First-principles data

Co₂PdPtNi₂ (space group P3m1), uniaxially strained by +1.6% along [0001] by EAM (force field) => total energy per atom referenced to zero strain 2.016 meV per atom, uniaxial stress σ (positive in tension) 3.261 GPa
Fe₆Co₅Pt (space group Pmmm) by EAM (force field) (remark: without LO-TO splitting) => highest optical phonon frequency at Γ 317 1/cm
In₂AlAs₂Sb (space group Imm2) by PET-OMAD-S (machine-learned potential) => θ_D from elastic constants 243.2 K
In₄GaSb₅ (space group Cm) by SevenNet-l3i5 (machine-learned potential) => volume per atom 35.2 A^3/atom